Q: What does LDA give for BaCaS2(11-20) (P63/mmc) (10.4 Å thin film)?
A: The ionization energy is 4.08 eV.

Q: What does PBEsol give for the (110) surface of Rb2KRhF6 (Fm-3m) (6.3 Å film)?
A: The ionization energy is 4.16 eV.

Task: estimate the r2SCAN+rVV10 result for CaTiN2(100) (Pmmn) (3.6 Å thin film).
Answer: ionization energy 3.56 eV

Q: What does HISS give for the (100) surface of RbLiBr2 (Immm) (10.7 Å film)?
A: The ionization energy is 7.11 eV.

Task: estimate the PBEsol result for Ga2Si2O7(010) (P21/c) (4.7 Å thin film).
Answer: ionization energy 7.48 eV

Task: estimate the HSE06 result for Cs2SiH2F4(010) (C2/m) (11.8 Å thin film).
Answer: ionization energy 6.56 eV

Task: estimate the SCAN+rVV10 result for Pb2HgO2Cl2(110) (C2/m) (3.7 Å thin film).
Answer: ionization energy 6.04 eV

Q: What does HSE12s give for a sheet of HfSn2S4Se2 (C2/m) (2 layers)?
A: The ionization energy is 6.73 eV.

Q: What does HSE06 give for the (11-20) surface of NaBeP (P-6m2) (14.6 Å film)?
A: The ionization energy is 4.30 eV.

Task: estimate the vdW-DF2 result for the (11-20) surface of NaFeO6I (P312) (5.0 Å film) (remark: doubtful).
Answer: ionization energy 6.61 eV

Task: estimate the r2SCAN result for CrAsSe(001) (P213) (6.0 Å thin film).
Answer: ionization energy 4.99 eV

Task: estimate the HSE06 result for In2Ga2STe3(11-20) (R3m) (4.1 Å thin film).
Answer: ionization energy 5.48 eV

Q: What does vdW-DF2 give for Ca2RhF8(001) (C2/m) (8.5 Å thin film)?
A: The ionization energy is 6.42 eV.

Q: What does vdW-DF-cx give for HgZn4S3Se2(100) (Imm2) (7.9 Å thin film)?
A: The ionization energy is 5.67 eV.

Task: estimate the r2SCAN result for Ga2Al2NP3(010) (Cm) (7.3 Å thin film).
Answer: ionization energy 5.75 eV

Task: estimate the r2SCAN+D3(BJ)-ATM result for the (100) surface of TiSiO4 (P-421m) (10.9 Å film).
Answer: ionization energy 7.98 eV

Task: estimate the HSE06 result for BaPdO3(100) (C2/m) (4.9 Å thin film).
Answer: ionization energy 4.55 eV

Task: estimate the HSE06+D3(BJ) result for a nanosheet of In3Ga3STe5 (Cm) (number of layers: 1) (remark: doubtful).
Answer: ionization energy 5.59 eV

Q: What does r2SCAN+D3(BJ)-ATM give for α-V2O5(100) (Pmmn) (7.1 Å thin film)?
A: The ionization energy is 7.93 eV.

Task: estimate the r2SCAN result for a neutral Cl vacancy in a sheet of CoFCl (36-atom cell) (remark: doubtful: the cell isn't fully relaxed).
Answer: ionization energy 5.73 eV

Task: estimate the HSE06 result for MgGaNO(100) (Pca21) (5.6 Å thin film).
Answer: ionization energy 5.72 eV

Task: estimate the r2SCAN result for CdZnO2(110) (Cmc21) (9.1 Å thin film) (remark: doubtful: the cells may differ in a second way, such as a distortion that only some of them made, so their differences needn't come from the stated change).
Answer: ionization energy 5.78 eV

Task: estimate the HSEsol+SOC result for BaZnTiSe4(101) (P4/nbm) (9.6 Å thin film).
Answer: ionization energy 5.73 eV

Task: estimate the HISS result for the (11-20) surface of KScS2 (R-3m) (3.8 Å film).
Answer: ionization energy 6.31 eV